First-principles data

* gas-phase dissociative ionization e⁻ + GaMe(OH)2 → GaMe(OH)⁺ + OH + 2 e⁻: B2GP-PLYP-D3(BJ)//ωB97X-D3(BJ) (remark: not checked against measurements) thermochemical threshold energy at 0 K 11.17 eV
* dissociative electron capture by gaseous AlH3(AsH3) to give AlH2(AsH3) + H⁻: PBE0-D3(BJ)//ωB97X-D3(BJ) (remark: not checked against measurements) thermochemical threshold energy at 0 K 2.79 eV
* dissociative electron capture by Au(CO) in the gas phase to form Au⁻ and CO: ωB97M-V//ωB97X-D3(BJ) (remark: not checked against measurements) thermochemical threshold energy at 0 K -1.43 eV
* gas-phase ion-pair formation e⁻ + ZrF(NMe2)2 → Zr(NMe2)2⁺ + F⁻ + e⁻: r²SCAN-D4//ωB97X-D3(BJ) (remark: not checked against measurements) thermochemical threshold energy at 0 K 9.09 eV
* the gas-phase dissociative electron attachment e⁻ + MoFCl3 → MoFCl2⁻ + Cl: CCSD(T)//ωB97X-D3(BJ) (remark: not checked against measurements) thermochemical threshold energy at 0 K 1.15 eV
* gas-phase dissociative ionization e⁻ + ZnEt(NCO) → ZnEt⁺ + NCO + 2 e⁻: ωB97M-V//ωB97X-D3(BJ) (remark: not checked against measurements) thermochemical threshold energy at 0 K 11.53 eV
* gas-phase dissociative ionization e⁻ + AlMe(OH) → AlMe⁺ + OH + 2 e⁻: ωB97M-V//ωB97X-D3(BJ) (remark: not checked against measurements) thermochemical threshold energy at 0 K 11.56 eV
* gas-phase electron-impact dissociative ionization WOCl4 + e⁻ → Cl⁺ + WOCl3 + 2e⁻: CCSD(T)//ωB97X-D3(BJ) (remark: not checked against measurements; some of this molecule's thresholds have a large triples correction) thermochemical threshold energy at 0 K 15.77 eV